Computed values

hexagonal MnBe4Al (No. 187)
functional: DFT-r2SCAN
density: 3.45 g/cm³
energy above competing phases: -16 meV/atom
states at Fermi level: 0.27 per eV per atom